Calculated properties

According to r2SCAN+rVV10//rev-vdW-DF2, the surface reaction HCOOH(ads) → HCOO(ads) + H(ads) on Cp-covered Ir(211) (1.6 Cp nm⁻²) (1.82 nm² of surface per periodic cell) (remark: the same calculation in rev-vdW-DF2 missed its lab check on clean surfaces' barriers) has an activation energy from the adsorbed reactant of 0.17 eV and a reverse barrier referenced to the products adsorbed separately of 1.55 eV.
According to optB88-vdW//rev-vdW-DF2, the reaction CH3CH(CH3)OH* → CH3C(CH3)OH* + H* on Ru(0001) precovered with 11.8 F per nm² (1.02 nm² cell) (remark: the same calculation in rev-vdW-DF2 missed its lab check on clean surfaces' barriers; the barrier may be too high, as the path starts above the reactants' lowest state; the barrier may be too low, as DFT didn't follow the whole path) has an activation energy from the adsorbed reactant of 1.40 eV.
According to optB88-vdW//rev-vdW-DF2, the surface reaction CH2CH(ads) → C2H2(ads) + H(ads) on RhAl(110) (Al/Rh termination, Al precoverage 15.8 nm⁻²) (1.01 nm² of surface per periodic cell) (remark: the same calculation in rev-vdW-DF2 missed its lab check on clean surfaces' barriers; the surface itself rearranges) has an activation energy from the adsorbed reactant of 0.96 eV and a reverse barrier referenced to the products adsorbed separately of 0.79 eV.
At the rev-vdW-DF2 level, the reaction Sc(Me-amd)Cp2* → Sc(CH3NC(CH3)NCH2)Cp2* + H* on Al/Sc-terminated Al3Sc(111) precovered with 10.3 Sc per nm² (2.03 nm² cell, Me-amd: N,N'-dimethylacetamidinate) (remark: this method missed its lab check on clean surfaces' barriers; the program warned about an electronic state; an adsorbate's ring lies on the surface, and has nearly left its metal; an adsorbed state may be short-lived; it may split as it lands; further bonds break past the saddle) shows an activation energy from the adsorbed reactant of 0.16 eV.
At the r2SCAN+rVV10//rev-vdW-DF2 level, hydrogen transfer to the surface (Si2H6* → SiH3SiH2* + H*) on Si-terminated C54-TiSi2(111) with an initial I adatom density of 5.9 nm⁻² (1.36 nm² of surface per periodic cell) (remark: the same calculation in rev-vdW-DF2 missed its lab check on clean surfaces' barriers; the layer has a lower arrangement that the search missed; the surface itself rearranges; the layer rearranges into a higher form than its reference, and a lower one may exist) shows an activation energy from the adsorbed reactant of 0.64 eV.
According to optB88-vdW//rev-vdW-DF2, the reaction CHC* → CH* + C* on Al/Cu-terminated η2-CuAl(001) (axes b < c < a) (remark: the same calculation in rev-vdW-DF2 missed its lab check; the surface itself rearranges) has an activation energy from the adsorbed reactant of 1.80 eV.
At the rev-vdW-DF2 level, the reaction Mo(N(CH3)2)4* → Mo(CH3NCH2)(N(CH3)2)3* + H* on Mo(321) precovered with 5.4 Al per nm² (1.67 nm² cell) (remark: this method missed its lab check on clean surfaces' barriers) shows an activation energy from the adsorbed reactant of 0.21 eV and an apparent activation energy relative to the gas-phase reactant of -2.55 eV.
At the optB88-vdW//rev-vdW-DF2 level, the reaction SiH3N(CH3)2* → SiH2N(CH3)2* + H* on Si-terminated MnP-type RhSi(011) (axes b < a < c) precovered with 3.8 PF3 per nm² (1.58 nm² of surface per periodic cell) (remark: the same calculation in rev-vdW-DF2 missed its lab check on clean surfaces' barriers; the layer rearranges into a higher form than its reference, and a lower one may exist; an adsorbed state may be short-lived; it may split as it lands) shows an activation energy from the adsorbed reactant of 0.04 eV.
At the rev-vdW-DF2 level, CH2CHCH* dissociation into C2H2* and CH2* on the Co/Si-terminated CoSi2(110) surface (remark: this method missed its lab check) shows an activation energy from the adsorbed reactant of 1.23 eV.
According to RPBE//rev-vdW-DF2, the reaction Co(tmeda)Cl2* → Co(CH3N(CH3)CH2CHN(CH3)CH3)Cl2* + H* on Co(0001) (tmeda: tetramethylethylenediamine) (remark: a bond is so stretched that an adsorbate may be little more than its pieces; the barrier may be far too high, as the path may not begin at the reactant's lowest pose; it probably has a faster way to split; further bonds break past the saddle) has an activation energy from the adsorbed reactant of 3.27 eV.
According to r2SCAN+rVV10//rev-vdW-DF2, the reaction Rh(EtCp)(chd)* → Rh(cyclo[CH2CHCHCHCHCH])(EtCp)* + H* on Rh(111) precovered with 10.2 H per nm² (1.57 nm² cell, chd: 1,3-cyclohexadiene) (remark: the same calculation in rev-vdW-DF2 missed its lab check on clean surfaces' barriers; the slab's lower magnetic state isn't used) has an activation energy from the adsorbed reactant of 0.70 eV and a change in transition-state energy from the clean surface, with both energies relative to the gas of 0.16 eV.
According to RPBE//rev-vdW-DF2, the reaction AlH3(N(CH3)3)* → AlH2(N(CH3)3)* + H* on Al/Ir-terminated IrAl(110) precovered with 2.9 CH2CHCH2 per nm² (1.02 nm² cell) (remark: a bond is so stretched that an adsorbate may be little more than its pieces; only an estimate, as no saddle converged) has an activation energy from the adsorbed reactant of 0.42 eV.
According to r2SCAN+rVV10//rev-vdW-DF2, the reaction SiH2Cl2* → SiHCl2* + H* on Co/Si-terminated CoSi(100) precovered with 4.3 PF3 per nm² (1.17 nm² cell) (remark: the same calculation in rev-vdW-DF2 missed its lab check on clean surfaces' barriers; the slab's lower magnetic state isn't used) has an activation energy from the adsorbed reactant of 0.10 eV, a reverse barrier referenced to the products adsorbed separately of 0.20 eV, an apparent activation energy relative to the gas-phase reactant of -1.05 eV and a change in transition-state energy from the clean surface, with both energies relative to the gas of 0.49 eV.
According to optB88-vdW//rev-vdW-DF2, the reaction chd* → cyclo[CH2CHCHCHCHCH]* + H* on Mo/Si-terminated tetragonal MoSi2(110) (chd: 1,3-cyclohexadiene) (remark: the same calculation in rev-vdW-DF2 missed its lab check; the barrier may be too low, as DFT didn't follow the whole path) has an activation energy from the adsorbed reactant of 0.97 eV and an apparent activation energy relative to the gas-phase reactant of -0.86 eV.
According to r2SCAN+rVV10//rev-vdW-DF2, Al(CH3)2Cl* → Al(CH3)2* + Cl* on Al-terminated θ-CuAl2(001) with 6.8 I/nm² preadsorbed (1.46 nm² of surface per periodic cell) (remark: the same calculation in rev-vdW-DF2 missed its lab check on clean surfaces' barriers; the saddle has no imaginary mode on a rigid slab; the surface itself rearranges) has an activation energy from the adsorbed reactant of 0.82 eV.
According to optB88-vdW//rev-vdW-DF2, the elementary step Al(CH3)2Cl* ⟶ Al(CH3)Cl* + CH3* on RuAl(100) (Al termination) precovered with 6.5 CH3/nm² (1.07 nm² of surface per periodic cell) (remark: the same calculation in rev-vdW-DF2 missed its lab check on clean surfaces' barriers; an adsorbed state may be short-lived; the saddle has no imaginary mode on a rigid slab; the layer rearranges into a higher form than its reference, and a lower one may exist) has an activation energy from the adsorbed reactant of 1.49 eV.